DFT results

With DFT-r2SCAN, we obtain for RbY3(CN2)5 [P21/m] a formation energy of -0.87 eV/atom.

Calculations on the (11-2) surface of BaTi3O7 [C2/c] with DFT-r2SCAN yield a surface energy of 0.93 J/m2.